Simulation summary

1. P63mc BeO(10-10) on P63/mmc InSe(0001): r2SCAN+rVV10 with HSE06 band edges ΔE_v (BeO relative to InSe) -2.86 eV, ΔE_c (BeO relative to InSe) 5.62 eV
2. orthorhombic Ir2Mg2B (space group Immm, #71): PBEsol density ρ 10.27 g/cm^3, energy relative to competing phases -66 meV atom⁻¹, density of states at the Fermi level 0.24 per eV per atom
3. D0a TaNi3(001) on a tetragonal zinc silicon arsenide (110) substrate: r2SCAN+rVV10 with HSE06 band edges (remark: this method failed a lab check: a barrier's change between two metals on one substrate) φ_Bn 1.03 eV, φ_Bp 0.659 eV
4. R-3c AlF3(01-12) on F-43m BAs(110): r2SCAN+rVV10 with HSE06 band edges ΔE_v (AlF3 relative to BAs) -7.47 eV, ΔE_c (AlF3 relative to BAs) 1.52 eV